Computed values

HSE06+D3(BJ) run on ordered AlTe₀.₅Se₀.₂₅S₀.₂₅ in P3m1 finished: computed widest DOS gap near the Fermi level E_F = 1.539 eV, computed energy gap between occupied and unoccupied states = 1.539 eV